Simulation summary

Sc$_3$Ni$_4$Si$_4$ (space group Immm)
functional: r2SCAN
lowest plasmon: 17.48 eV
width of hyperbolic range: 0.00 eV

SrRh$_6$As$_4$ (space group P-6m2)
functional: r2SCAN
lowest plasmon: 18.60 eV
width of hyperbolic range: 0.00 eV

HfVMo (space group Imma)
functional: r2SCAN
lowest plasmon: 19.47 eV
width of hyperbolic range: 0.00 eV

SmRuGe (space group P4/nmm)
functional: r2SCAN
lowest plasmon: 15.42 eV
width of hyperbolic range: 0.00 eV

Er$_2$Au$_2$In (space group P4/mbm)
functional: r2SCAN
lowest plasmon: 11.77 eV

TaRhP (space group Pnma)
functional: r2SCAN
lowest plasmon: 21.73 eV
width of hyperbolic range: 0.00 eV

Rh3InPbS2 (space group R-3m)
functional: r2SCAN
lowest plasmon: 14.15 eV
width of hyperbolic range: 0.00 eV

Co$_5$Si$_3$ (space group P6$_3$/mcm)
functional: r2SCAN
lowest plasmon: 20.32 eV
width of hyperbolic range: 0.00 eV

tetragonal ErNi2Ge2 (space group I4/mmm, no. 139)
functional: r2SCAN
lowest plasmon: 16.42 eV

LaNi$_2$Cu$_3$ (space group P6/mmm)
functional: r2SCAN
lowest plasmon: 7.30 eV

Sr$_4$Au$_2$Zn (space group R-3m)
functional: r2SCAN
lowest plasmon: 3.99 eV
width of clear window above plasmon: 0.00 eV

Hf$_4$CuP (space group P4/mcc)
functional: r2SCAN
lowest plasmon: 17.11 eV
width of hyperbolic range: 0.00 eV